When Zr$_{2}$Nb$_{2}$Tl$_{2}$C$_{3}$ (space group P$\bar{3}$m1) is calculated with r2SCAN+rVV10, the net magnetic moment is 0.00 μB/atom.
When ScIr$_{6}$P$_{4}$ (space group P$\bar{6}$) is calculated with DFT-r2SCAN, the net magnetic moment is 0.00 μB/atom.
When ThRhSb2 (space group P4/nmm) is calculated with DFT-PBEsol, the net magnetic moment is 0.00 μB/atom.
We ran DFT-r2SCAN on Pr$_{2}$Co$_{2}$I (space group P6$_{3}$/mmc) (remark: 4f moments left out; the magnetic order is undecided) and found that its net magnetic moment is 0.52 μB/atom.
When ThBeAsN (space group R$\bar{3}$m) is calculated with HSE06+D3, the net magnetic moment is 0.00 μB/atom.
We ran DFT-HSE06 on YScO$_{2}$Te (space group I4mm) and found that its net magnetic moment is 0.00 μB/atom.
We ran DFT-PBE on CsTh$_{3}$Sb$_{4}$ (space group R$\bar{3}$m) and found that its net magnetic moment is 0.00 μB/atom.
When Cd$_{4}$GeSe$_{6}$ (space group Cc) is calculated with r2SCAN+rVV10, the net magnetic moment is 0.00 μB/atom.
We ran DFT-r2SCAN on MoRe$_{2}$AlSi (space group I4mm) and found that its net magnetic moment is 0.00 μB/atom.
When Cs$_{3}$ScBr$_{6}$ (space group C2/c) is calculated with r2SCAN+rVV10, the net magnetic moment is 0.00 μB/atom.
When YPd$_{2}$Si (space group Pnma) is calculated with DFT-r2SCAN, the net magnetic moment is 0.00 μB/atom.
We ran DFT-r2SCAN on Eu$_{2}$NH$_{2}$ (space group P$\bar{3}$m1) (remark: the magnetic order is undecided) and found that its net magnetic moment is 0.00 μB/atom.
When Ba$_{2}$SbH (space group R$\bar{3}$m) is calculated with r2SCAN+rVV10, the net magnetic moment is 0.00 μB/atom.
We ran DFT-r2SCAN on RuRh$_{2}$Ge$_{2}$ (space group P3m1) and found that its net magnetic moment is 0.00 μB/atom.
When CaNiF6 (space group R-3) is calculated with DFT-r2SCAN, the net magnetic moment is 0.00 μB/atom.
When BiZnO$_{2}$Cl (space group P4mm) is calculated with r2SCAN+D4, the net magnetic moment is 0.00 μB/atom.
We ran r2SCAN+rVV10 on BaPb(OH)$_{4}$ (space group P2) and found that its net magnetic moment is 0.00 μB/atom.
We ran DFT-r2SCAN on tungsten diiodide dioxide (WO$_{2}$I$_{2}$) (space group Imm2) and found that its net magnetic moment is 0.00 μB/atom.
We ran DFT-r2SCAN on ordered Ba$_{0.5}$Sr$_{0.5}$Pd (space group Fm$\bar{3}$m) and found that its net magnetic moment is 0.00 μB/atom.
When Ni$_{4}$Ga$_{5}$Sn (space group P3m1) is calculated with DFT-r2SCAN, the net magnetic moment is 0.00 μB/atom.
We ran DFT-r2SCAN on copper germanium sulphide (Cu$_{2}$GeS$_{3}$) (space group Imm2) and found that its net magnetic moment is 0.00 μB/atom.
We ran DFT-PBE on Pt$_{2}$RhGa (space group P4/nmm) and found that its net magnetic moment is 0.00 μB/atom.
We ran rev-vdW-DF2 on ZrSBr (space group Pmmn) and found that its net magnetic moment is 0.00 μB/atom.
We ran DFT-r2SCAN on W$_{3}$Si$_{4}$ (space group I4/mmm) and found that its net magnetic moment is 0.00 μB/atom.
When thorium nitride iodide (ThNI) (space group P4/nmm) is calculated with r2SCAN+D4, the net magnetic moment is 0.00 μB/atom.
We ran r2SCAN+rVV10 on Mo$_{3}$GaB$_{3}$ (space group Cmcm) and found that its net magnetic moment is 0.00 μB/atom.
We ran DFT-r2SCAN on CaPrMg$_{4}$ (space group P4/nmm) (remark: 4f moments left out) and found that its net magnetic moment is 0.00 μB/atom.
When NaTa(BO$_{3}$)$_{2}$ (space group R$\bar{3}$) is calculated with DFT-r2SCAN, the net magnetic moment is 0.00 μB/atom.
When NaGaP$_{2}$S$_{6}$ (space group P312) is calculated with optB86b-vdW, the net magnetic moment is 0.00 μB/atom.
We ran r2SCAN+rVV10 on Ba3S2F2 (space group R-3m) and found that its net magnetic moment is 0.00 μB/atom.
We ran DFT-r2SCAN on Sr3Ca5Hf4O16 (space group C2) and found that its net magnetic moment is 0.00 μB/atom.
We ran r2SCAN+rVV10 on K$_{6}$CuAsO$_{2}$ (space group Cmmm) and found that its net magnetic moment is 0.00 μB/atom.